Calculated properties

LAK on r²SCAN geometries gives GaAs:Si (F-43m, N_Si = 3.4×10²⁰ cm⁻³, 1.56% of Ga sites) (periodic dopants in charge state q = 0, undoped lattice parameters from r2SCAN, w/o SOC) (remark: the same calculation in HSE06 missed its lab check; the sampled k-points may miss some valleys) a rise of the absorption edge (undoped host with as many electrons in jellium) of 0.520 eV, an optical effective mass (undoped host with as many electrons in jellium) of 0.190 m_e and a unscreened plasma energy (undoped host with as many electrons in jellium) of 1.58 eV.